DFT results

formula & symmetry & case & theory & local magnetic moment on the solute atom [μ_B] & defect-induced change in total magnetic moment [μ_B] \\
\hline
hcp Co & P63/mmc & Ni on Co's site & DFT-PBEsol & 0.7 & -0.7 \\